First-principles data

formula & symmetry & case & method & remark & axial hyperfine parameter b of ⁹¹Zr (defined by A∥ = a + 2b) [MHz] \\
\hline
monoclinic ZrO2 & P2_1/c, monoclinic & N_O-N_O associate, charge +2, spin 1, on the O site with 3 Zr at a mean 2.09 Å and the O site with 3 Zr at a mean 2.09 Å, about C1 symmetry, nucleus: Zr with 6 O at 2.07 to 2.26 Å and 1 N at 2.28 Å, 2.28 Å from the atom with the most spin & DD-PBE0 on HSE06 geometries & the ground state is unsure; the isotropic part lacks core polarization & -4.03 \\
HfZrO4 & Pc & Al on Zr's site next to C on O's site, polar orthorhombic phase, Hf and Zr in alternate (001) planes, charge 0, spin 1/2, on the O site with 1 Hf and 2 Zr at a mean 2.11 Å, about C1 symmetry, nucleus: Zr with 7 O at 2.11 to 2.29 Å, 3.09 Å from the atom with the most spin & PBEsol on HSE06 geometries & the isotropic part lacks core polarization & -1.47 \\
zircon-type ZrSiO4 & - & F_O-P_Si associate, charge -1, spin 1/2, about C1 symmetry, nucleus: Zr with 1 F at 2.10 Å and 7 O at 2.17 to 2.33 Å, 3.47 Å from the atom with the most spin & DD-PBE0 on HSE06 geometries & hardly checked against measurements for such a metal; this charge is never the stable one; the orbital term is left out, and may be large; the isotropic part lacks core polarization & -8.70 \\